Relaxed structures from a DFT study of these cases, among others:
- the reaction H(surface) + HI(g) → I(surface) + H2(g) on 4H-SiC(000-1), with one H on each top C atom, after replacing 1.0 H per nm² by I
- the reaction H(surface) + 1/2 I2(g) → I(surface) + 1/2 H2(g) on 4H-SiC(000-1), with one H on each top C atom, after replacing 1.0 H per nm² by I
- the removal of one surface atom as Si(g) on 4H-SiC(000-1), with one H on each top C atom
- the reaction H(surface) + HI(g) → I(surface) + H2(g) on 4H-SiC(000-1), with one H on each top C atom, after replacing 3.1 H per nm² by I
- the reaction H(surface) + 1/2 I2(g) → I(surface) + 1/2 H2(g) on 4H-SiC(000-1), with one H on each top C atom, after replacing 3.1 H per nm² by I
- the reaction H(surface) + HI(g) → I(surface) + H2(g) on 4H-SiC(000-1), with one H on each top C atom, after replacing 6.1 H per nm² by I
- the reaction H(surface) + 1/2 I2(g) → I(surface) + 1/2 H2(g) on 4H-SiC(000-1), with one H on each top C atom, after replacing 6.1 H per nm² by I
- the removal of one surface atom as SiI4(g) on 4H-SiC(000-1), with one H on each top C atom, after replacing 6.1 H per nm² by I

They can include metastable forms and reference structures, such as a clean host or a free molecule. Learned potentials proposed many of the starting structures, and made any amorphous part.

The surface at one coverage (C48H23ISi48), relaxed in r2SCAN+rVV10 with the first 36 atoms held:
120
Lattice="10.6518 0 0 -5.3259 9.2248 0 0 0 30" pbc="T T F"
H 0 0 2
H 5.326 0 2
H 2.663 1.537 2
H 7.989 1.537 2
H 0 3.075 2
H 5.326 3.075 2
H -2.663 4.612 2
H 2.663 4.612 2
H 0 6.15 2
H 5.326 6.15 2
H -2.663 7.687 2
H 2.663 7.687 2
Si 0 0 3.491
Si 5.326 0 3.491
Si 2.663 1.537 3.491
Si 7.989 1.537 3.491
Si 0 3.075 3.491
Si 5.326 3.075 3.491
Si -2.663 4.612 3.491
Si 2.663 4.612 3.491
Si 0 6.15 3.491
Si 5.326 6.15 3.491
Si -2.663 7.687 3.491
Si 2.663 7.687 3.491
C 3.551 0 4.114
C 8.877 0 4.114
C 0.888 1.537 4.114
C 6.214 1.537 4.114
C -1.775 3.075 4.114
C 3.551 3.075 4.114
C 0.888 4.612 4.114
C 6.213 4.612 4.114
C -1.775 6.15 4.114
C 3.551 6.15 4.114
C -4.438 7.687 4.114
C 0.888 7.687 4.114
Si 3.55 0 6.005
Si 8.877 0 6.005
Si 0.887 1.538 6.005
Si 6.213 1.537 6.005
Si -1.776 3.075 6.005
Si 3.55 3.075 6.005
Si 0.887 4.613 6.005
Si 6.213 4.612 6.005
Si 3.551 6.15 6.005
Si -1.776 6.15 6.005
Si -4.438 7.687 6.005
Si 0.888 7.687 6.005
C 0.001 0 6.64
C 5.326 -0.001 6.64
C 2.663 1.537 6.64
C 7.989 1.538 6.638
C 0 3.075 6.638
C 5.326 3.075 6.638
C -2.663 4.613 6.64
C 2.663 4.612 6.638
C 5.327 6.15 6.64
C 0 6.15 6.64
C -2.663 7.687 6.641
C 2.663 7.687 6.638
Si 5.327 0.002 8.523
Si 10.65 0 8.523
Si 2.664 1.539 8.523
Si 7.989 1.538 8.521
Si 0 3.075 8.522
Si 5.326 3.075 8.522
Si -2.662 4.611 8.523
Si 2.663 4.612 8.521
Si 0.001 6.148 8.523
Si 5.324 6.15 8.523
Si -2.663 7.687 8.525
Si 2.663 7.687 8.522
C 1.775 -0.001 9.155
C 7.102 0 9.15
C -0.888 1.538 9.15
C 4.438 1.538 9.152
C 1.774 3.076 9.15
C 7.101 3.074 9.15
C -0.888 4.612 9.152
C 4.438 4.612 9.15
C 1.776 6.15 9.15
C -3.55 6.151 9.155
C -0.889 7.687 9.155
C 4.438 7.687 9.152
Si 1.764 0.019 11.047
Si 7.104 0 11.041
Si -0.89 1.54 11.042
Si 4.438 1.538 11.044
Si 1.774 3.077 11.042
Si 7.1 3.072 11.042
Si -0.888 4.612 11.044
Si 4.436 4.61 11.042
Si 1.778 6.149 11.042
Si 7.09 6.131 11.047
Si -0.866 7.687 11.047
Si 4.438 7.687 11.044
C 5.33 0.003 11.639
C 10.647 0.002 11.639
C 2.663 1.542 11.639
C 7.989 1.537 11.637
C -0.001 3.075 11.638
C 5.325 3.075 11.638
C 2.663 4.612 11.637
C 7.989 4.607 11.639
C 0.004 6.147 11.639
C 5.321 6.148 11.639
C -2.663 7.687 11.622
C 2.663 7.687 11.638
H 5.334 0.001 12.738
H 10.647 0.006 12.738
H 2.659 1.545 12.738
H 7.989 1.537 12.738
H 0 3.074 12.738
H 5.326 3.076 12.738
H 2.663 4.612 12.738
H 7.985 4.605 12.738
H 0.007 6.149 12.738
H 5.321 6.143 12.738
H 2.662 7.687 12.738
I -2.663 7.687 13.815

The surface at one coverage (C48H21I3Si48), relaxed in r2SCAN+rVV10 with the first 36 atoms held:
120
Lattice="10.6518 0 0 -5.3259 9.2248 0 0 0 30" pbc="T T F"
H 0 0 2
H 5.326 0 2
H 2.663 1.537 2
H 7.989 1.537 2
H 0 3.075 2
H 5.326 3.075 2
H -2.663 4.612 2
H 2.663 4.612 2
H 0 6.15 2
H 5.326 6.15 2
H -2.663 7.687 2
H 2.663 7.687 2
Si 0 0 3.491
Si 5.326 0 3.491
Si 2.663 1.537 3.491
Si 7.989 1.537 3.491
Si 0 3.075 3.491
Si 5.326 3.075 3.491
Si -2.663 4.612 3.491
Si 2.663 4.612 3.491
Si 0 6.15 3.491
Si 5.326 6.15 3.491
Si -2.663 7.687 3.491
Si 2.663 7.687 3.491
C 3.551 0 4.114
C 8.877 0 4.114
C 0.888 1.537 4.114
C 6.214 1.537 4.114
C -1.775 3.075 4.114
C 3.551 3.075 4.114
C 0.888 4.612 4.114
C 6.213 4.612 4.114
C -1.775 6.15 4.114
C 3.551 6.15 4.114
C -4.438 7.687 4.114
C 0.888 7.687 4.114
Si 3.55 0 6.005
Si 8.876 0 6.005
Si 0.887 1.538 6.005
Si 6.213 1.538 6.005
Si -1.775 3.075 6.005
Si 3.55 3.075 6.005
Si 0.888 4.613 6.005
Si 6.213 4.612 6.005
Si 3.551 6.15 6.005
Si -1.775 6.15 6.005
Si -4.439 7.687 6.005
Si 0.888 7.688 6.005
C 0 -0.001 6.639
C 5.325 0 6.639
C 2.662 1.538 6.639
C 7.989 1.538 6.636
C 0 3.076 6.639
C 5.325 3.075 6.639
C -2.663 4.613 6.639
C 2.663 4.612 6.64
C 5.326 6.15 6.64
C 0 6.15 6.639
C -2.663 7.687 6.64
C 2.663 7.687 6.639
Si -0.001 0.002 8.523
Si 5.327 0 8.523
Si 2.662 1.538 8.523
Si 7.989 1.538 8.52
Si -0.001 3.074 8.523
Si 5.327 3.075 8.523
Si 2.663 4.612 8.524
Si 7.988 4.611 8.523
Si 5.326 6.149 8.523
Si 0 6.15 8.523
Si -2.663 7.687 8.524
Si 2.662 7.689 8.523
C 7.101 0.001 9.148
C 9.763 1.538 9.148
C 7.101 3.074 9.148
C 1.775 0.002 9.153
C 4.436 1.538 9.151
C 1.775 3.074 9.153
C -0.887 4.614 9.151
C 4.439 4.613 9.153
C 7.1 6.149 9.153
C 1.774 6.151 9.152
C -0.887 7.687 9.153
C 4.439 7.686 9.151
Si 7.102 0.002 11.041
Si 4.456 1.537 11.044
Si 9.762 1.537 11.041
Si 1.763 3.09 11.046
Si 7.102 3.073 11.041
Si -0.897 4.597 11.044
Si 4.43 4.595 11.046
Si -3.532 6.148 11.046
Si 1.794 6.152 11.046
Si -0.896 7.705 11.046
Si 4.429 7.703 11.044
Si -3.563 9.21 11.046
C 5.33 0.002 11.637
C 10.648 0.002 11.637
C 2.662 1.537 11.621
C 7.988 1.537 11.636
C -0.004 3.072 11.637
C 5.329 3.073 11.637
C 2.663 4.612 11.638
C 7.988 4.608 11.637
C 5.326 6.149 11.621
C 0 6.15 11.622
C -2.663 7.687 11.638
C 2.662 7.692 11.637
H 5.33 0.005 12.736
H 10.645 0.001 12.736
H 7.988 1.537 12.736
H -0.007 3.074 12.736
H 5.329 3.069 12.736
H -2.66 4.606 12.736
H 2.663 4.612 12.736
H -2.663 7.687 12.736
H 2.665 7.693 12.736
I 2.662 1.537 13.808
I 5.325 6.15 13.808
I 0 6.15 13.808

The surface at one coverage (C48H18I6Si48), relaxed in r2SCAN+rVV10 with the first 36 atoms held:
120
Lattice="10.6518 0 0 -5.3259 9.2248 0 0 0 30" pbc="T T F"
H 0 0 2
H 5.326 0 2
H 2.663 1.537 2
H 7.989 1.537 2
H 0 3.075 2
H 5.326 3.075 2
H -2.663 4.612 2
H 2.663 4.612 2
H 0 6.15 2
H 5.326 6.15 2
H -2.663 7.687 2
H 2.663 7.687 2
Si 0 0 3.491
Si 5.326 0 3.491
Si 2.663 1.537 3.491
Si 7.989 1.537 3.491
Si 0 3.075 3.491
Si 5.326 3.075 3.491
Si -2.663 4.612 3.491
Si 2.663 4.612 3.491
Si 0 6.15 3.491
Si 5.326 6.15 3.491
Si -2.663 7.687 3.491
Si 2.663 7.687 3.491
C 3.551 0 4.114
C 8.877 0 4.114
C 0.888 1.537 4.114
C 6.214 1.537 4.114
C -1.775 3.075 4.114
C 3.551 3.075 4.114
C 0.888 4.612 4.114
C 6.213 4.612 4.114
C -1.775 6.15 4.114
C 3.551 6.15 4.114
C -4.438 7.687 4.114
C 0.888 7.687 4.114
Si 3.551 0 6.006
Si 8.882 0 6.012
Si 0.885 1.533 6.012
Si 6.219 1.538 6.002
Si -1.776 3.075 6.006
Si 3.548 3.07 6.002
Si 0.884 4.608 6.002
Si 6.21 4.617 6.002
Si 3.55 6.149 6.006
Si -1.778 6.155 6.002
Si -4.441 7.692 6.012
Si 0.893 7.687 6.002
C 5.333 0 6.628
C 2.658 1.532 6.644
C 7.996 1.536 6.644
C -0.002 3.068 6.644
C 5.326 3.075 6.622
C -2.667 4.619 6.628
C 2.659 4.606 6.628
C 0 6.15 6.622
C 5.324 6.157 6.644
C -2.668 7.693 6.644
C 2.67 7.689 6.644
C 0 0 6.676
Si 5.33 0 8.506
Si 2.659 1.532 8.532
Si 7.996 1.538 8.532
Si -0.004 3.069 8.532
Si 5.326 3.075 8.497
Si -2.665 4.616 8.506
Si 2.661 4.609 8.506
Si 0 6.15 8.497
Si 5.322 6.156 8.532
Si -2.667 7.693 8.532
Si 2.67 7.687 8.532
Si 0 0 8.584
C 4.438 1.535 9.113
C 7.103 3.076 9.114
C -0.89 4.612 9.113
C 4.436 4.613 9.113
C 1.777 6.149 9.113
C -0.888 7.69 9.113
C 1.782 0 9.218
C 7.108 0 9.157
C -0.891 1.544 9.218
C 1.772 3.069 9.157
C -3.554 6.156 9.157
C 4.434 7.681 9.218
Si 4.461 1.538 10.992
Si 7.089 3.095 10.992
Si -0.899 4.633 10.992
Si 4.427 4.592 10.992
Si 1.763 6.13 10.992
Si -0.865 7.687 10.992
Si 1.782 0 11.148
Si 7.077 0 11.057
Si -0.891 1.543 11.148
Si 1.787 3.095 11.057
Si -3.539 6.129 11.057
Si 4.434 7.681 11.148
C 5.326 3.075 11.544
C 0 6.15 11.544
C 5.312 0 11.594
C -2.656 4.6 11.594
C 2.67 4.625 11.594
C 0 0 11.74
C 2.699 1.563 11.66
C 7.948 1.556 11.66
C 0.003 3.119 11.66
C 5.33 6.105 11.66
C -2.627 7.662 11.66
C 2.622 7.668 11.66
H 5.325 3.075 12.637
H 0 6.15 12.637
H 5.288 0 12.69
H -2.644 4.58 12.69
H 2.682 4.645 12.69
H 0 0 12.842
I 3.094 1.792 13.814
I 7.553 1.783 13.814
I 0.005 3.576 13.814
I 5.331 5.649 13.814
I -2.232 7.433 13.814
I 2.226 7.441 13.814

The surface at one coverage (C48H15I9Si48), relaxed in r2SCAN+rVV10 with the first 36 atoms held:
120
Lattice="10.6518 0 0 -5.3259 9.2248 0 0 0 30" pbc="T T F"
H 0 0 2
H 5.326 0 2
H 2.663 1.537 2
H 7.989 1.537 2
H 0 3.075 2
H 5.326 3.075 2
H -2.663 4.612 2
H 2.663 4.612 2
H 0 6.15 2
H 5.326 6.15 2
H -2.663 7.687 2
H 2.663 7.687 2
Si 0 0 3.491
Si 5.326 0 3.491
Si 2.663 1.537 3.491
Si 7.989 1.537 3.491
Si 0 3.075 3.491
Si 5.326 3.075 3.491
Si -2.663 4.612 3.491
Si 2.663 4.612 3.491
Si 0 6.15 3.491
Si 5.326 6.15 3.491
Si -2.663 7.687 3.491
Si 2.663 7.687 3.491
C 3.551 0 4.114
C 8.877 0 4.114
C 0.888 1.537 4.114
C 6.214 1.537 4.114
C -1.775 3.075 4.114
C 3.551 3.075 4.114
C 0.888 4.612 4.114
C 6.213 4.612 4.114
C -1.775 6.15 4.114
C 3.551 6.15 4.114
C -4.438 7.687 4.114
C 0.888 7.687 4.114
Si 3.551 0.003 6.004
Si 8.877 0 6.006
Si 0.885 1.537 6.004
Si 6.216 1.535 6.004
Si -1.775 3.078 6.004
Si 3.551 3.075 6.006
Si 0.89 4.61 6.004
Si 6.211 4.612 6.004
Si -1.775 6.15 6.006
Si 3.551 6.153 6.004
Si -4.436 7.685 6.004
Si 0.885 7.686 6.004
C 5.326 0 6.645
C 2.657 1.538 6.637
C 7.992 1.543 6.637
C 0 3.075 6.645
C 5.329 3.069 6.637
C 2.666 4.618 6.637
C 7.983 4.612 6.637
C 0.003 6.144 6.637
C 5.326 6.15 6.645
C -2.66 7.693 6.637
C 2.657 7.687 6.637
C -5.323 9.219 6.637
Si 5.326 0 8.535
Si 2.653 1.545 8.52
Si 8.001 1.542 8.52
Si 0 3.075 8.535
Si 5.324 3.062 8.52
Si 2.675 4.617 8.52
Si 7.979 4.62 8.52
Si -0.002 6.137 8.52
Si 5.326 6.15 8.535
Si -2.651 7.692 8.52
Si 2.653 7.695 8.52
Si 5.324 9.212 8.52
C 7.116 0.023 9.142
C 4.411 1.539 9.143
C 9.777 1.513 9.142
C 1.79 3.098 9.142
C -0.915 4.614 9.143
C 4.451 4.588 9.142
C -3.536 6.173 9.142
C -0.875 7.663 9.142
C 4.411 7.688 9.143
C 1.775 0 9.17
C 7.101 3.075 9.17
C 1.775 6.15 9.17
Si 7.101 0.035 11.037
Si -0.857 1.52 11.038
Si 4.407 1.52 11.038
Si 1.775 3.11 11.037
Si -0.918 4.595 11.038
Si 4.469 4.595 11.038
Si -3.55 6.185 11.037
Si -0.857 7.669 11.038
Si 4.407 7.67 11.038
Si 1.775 0 11.084
Si 7.101 3.075 11.084
Si 1.775 6.15 11.084
C 5.326 0 11.494
C 0 3.075 11.494
C 5.326 6.15 11.494
C 2.606 1.567 11.671
C 8.044 1.572 11.67
C 5.329 3.01 11.671
C 2.717 4.647 11.67
C 7.932 4.642 11.671
C 0.003 6.085 11.671
C -2.608 7.722 11.67
C 2.606 7.717 11.671
C 5.329 9.16 11.671
H 5.326 0 12.581
H 0 3.075 12.581
H 5.326 6.149 12.581
I 1.956 1.941 13.775
I 8.692 1.948 13.775
I 5.33 2.26 13.775
I 3.366 5.023 13.775
I 7.282 5.016 13.775
I 0.004 5.335 13.775
I -1.96 8.097 13.775
I 1.956 8.091 13.775
I 5.33 8.41 13.775

The surface at one coverage (C48H12I12Si48), relaxed in r2SCAN+rVV10 with the first 36 atoms held:
120
Lattice="10.6518 0 0 -5.3259 9.2248 0 0 0 30" pbc="T T F"
H 0 0 2
H 5.326 0 2
H 2.663 1.537 2
H 7.989 1.537 2
H 0 3.075 2
H 5.326 3.075 2
H -2.663 4.612 2
H 2.663 4.612 2
H 0 6.15 2
H 5.326 6.15 2
H -2.663 7.687 2
H 2.663 7.687 2
Si 0 0 3.491
Si 5.326 0 3.491
Si 2.663 1.537 3.491
Si 7.989 1.537 3.491
Si 0 3.075 3.491
Si 5.326 3.075 3.491
Si -2.663 4.612 3.491
Si 2.663 4.612 3.491
Si 0 6.15 3.491
Si 5.326 6.15 3.491
Si -2.663 7.687 3.491
Si 2.663 7.687 3.491
C 3.551 0 4.114
C 8.877 0 4.114
C 0.888 1.537 4.114
C 6.214 1.537 4.114
C -1.775 3.075 4.114
C 3.551 3.075 4.114
C 0.888 4.612 4.114
C 6.213 4.612 4.114
C -1.775 6.15 4.114
C 3.551 6.15 4.114
C -4.438 7.687 4.114
C 0.888 7.687 4.114
Si 3.543 0.011 5.996
Si 0.897 1.542 6.021
Si 6.207 1.534 5.969
Si -1.76 3.088 5.981
Si 3.535 3.072 6.01
Si 0.902 4.601 6.012
Si 6.214 4.62 6.009
Si -1.775 6.148 6.021
Si 3.543 6.149 6.036
Si 0.892 7.689 6.001
Si 6.201 7.684 6.03
Si 3.56 9.211 5.99
C 7.997 1.536 6.516
C 5.317 0.002 6.604
C -0.008 3.079 6.628
C 5.322 3.079 6.588
C 0.013 6.145 6.629
C -2.673 7.699 6.646
C 0 0.001 6.667
C 2.677 1.522 6.669
C 2.681 4.617 6.673
C 7.982 4.609 6.668
C 5.318 6.136 6.714
C 2.656 7.701 6.679
Si 8.026 1.546 8.324
Si 5.358 3.044 8.429
Si 5.329 0.018 8.47
Si 0.044 3.061 8.535
Si 0.023 6.133 8.498
Si -2.66 7.749 8.517
Si 10.628 0.033 8.564
Si 2.642 1.592 8.605
Si 2.644 4.543 8.598
Si 7.996 4.526 8.575
Si 5.27 6.113 8.643
Si 2.626 7.737 8.595
C 7.068 0.121 9.117
C 4.479 1.544 9.144
C 9.705 1.584 9.11
C 7.101 2.97 9.089
C 1.75 3.062 9.12
C -0.88 4.613 9.13
C -3.535 6.158 9.099
C -0.876 7.682 9.081
C 1.804 6.145 9.197
C 4.413 7.693 9.208
C 1.756 0.027 9.259
C 4.47 4.501 9.297
Si 6.923 1.574 10.493
C 4.944 1.777 10.649
Si -0.789 7.585 10.926
Si 9.312 1.608 11.005
Si 4.516 3.613 11.016
Si -0.702 4.694 10.952
Si 4.22 8.011 11.028
Si 1.358 0.299 11.108
Si 1.718 6.151 11.078
I -3.312 6.468 11.249
C 10.319 0.233 11.666
C 0.021 6.173 11.656
Si 4.361 0.477 11.88
C -1.089 3.234 11.851
C 3.022 7.081 11.909
I 2.326 3.858 12.285
C 2.6 0.583 12.355
I 5.837 4.061 13.082
C -1.177 3.421 13.195
C 3.033 7.076 13.29
I 5.982 0.318 13.689
C 2.353 0.826 13.675
C -1.314 3.675 14.402
C 3.049 7.023 14.52
C 2.285 1.058 14.892
I 9.458 0.762 15.471
I -1.42 6.9 15.561
Si -1.061 4.531 15.885
Si 3.541 7.705 16.075
Si 2.478 1.79 16.457
I 1.544 4.282 16.459
I 4.792 2.321 16.981
I 5.379 6.382 17.007
I 1.811 7.901 17.82
I -2.168 3.786 17.919
I 1.491 0.767 18.419
